First-principles data

crystal; space group; system; theory; remark; result
orthorhombic iridium monosilicide (IrSi); Pnma, No. 62; (001) slab, outer planes as cut: Ir/Ir/Si/Si at depths of 0.0/0.6/1.4/2.3 Å, axes: 5.6 × 3.3 × 6.3 Å; RPBE//rev-vdW-DF2; not checked against measurements; specific surface energy (at mid-range chemical potentials) 2.4 J m-2
orthorhombic Hf0.5Zr0.5O2 sandwiched between W(001) electrodes with 6.0 additional O atoms/nm²; -; "Zr atom (bonded to 6 O at 2.02 to 2.16 Å; 3.4 Å from the defect's centre; 3.0 Å into the orthorhombic Hf0.5Zr0.5O2 from the electrode's outer plane that the polarization points towards) at Cl on O's site (1.5 Å into the orthorhombic Hf0.5Zr0.5O2 from the electrode's outer plane that the polarization points towards) in a stack"; PBEsol ΔSCF on r²SCAN geometries; "atoms' shifts narrowly missed their lab check; one small model of the interface; the stack has a lower, rebuilt form; includes a wider rearrangement of the stack; without the defect, a final state screened by an electron from the metal, up to 1 eV under the poorly screened one; a final state screened by an electron from the metal, up to 1 eV under the poorly screened one"; "Zr 3d chemical shift relative to the same atom in the absence of the defect 0.21 eV; ΔEB^initial(Zr 3d) vs. the same atom without the defect 0.10 eV; final-state contribution to the Zr 3d core-level shift relative to the same atom without the defect 0.11 eV"